Calculations on a Be_Si center in ruthenium monosilicide (Pm-3m) with r2SCAN meta-GGA yield a Be Bader charge of 1.57 e, a Be site moment, m(Be) of 0 Bohr magnetons, an Ω_rel of -4.5 Å^3, a d_min(Be-Ru) of 2.54 Å and a d_min(Be-Si) of 2.85 Å.

With r2SCAN meta-GGA, we obtain for Be on Ni's site in NiAl (Pm-3m) a Be Bader charge of 0.15 e, a Be site moment, m(Be) of 0 Bohr magnetons, an Ω_rel of -0.2 Å^3, a d_min(Be-Al) of 2.50 Å and a d_min(Be-Ni) of 2.84 Å.

Calculations on Be migration by the vacancy mechanism in RuTi (Pm-3m) (on Ti's site, paired with a vacancy of Ti) with r2SCAN meta-GGA yield a QTAIM charge of Be in the ground-state configuration of 1.29 e, a m_Be, lowest-energy state of 0 Bohr magnetons, a ground-state relaxation volume of -12.2 Å^3, a shortest Be-Ru distance in the lowest-energy state of 2.64 Å and a shortest Be-Ti distance in the lowest-energy state of 2.97 Å.

Calculations on beryllium diffusing by the vacancy mechanism in titanium carbide (Fm-3m) (on Ti's site, paired with a vacancy of Ti) with r2SCAN meta-GGA yield a Bader charge on Be at the saddle point of 1.68 e, a magnetic moment of Be at the transition state of 0 Bohr magnetons, a saddle-point relaxation volume of 3.2 Å^3 and a nearest beryllium-carbon distance at the transition state of 1.89 Å.

Calculations on interstitial beryllium diffusion in hafnium nitride (Fm-3m) with r2SCAN meta-GGA yield a Bader charge on Be at the saddle point of 1.48 e, a magnetic moment of Be at the transition state of 0 Bohr magnetons, a saddle-point relaxation volume of 10.6 Å^3 and a nearest beryllium-nitrogen distance at the transition state of 1.57 Å.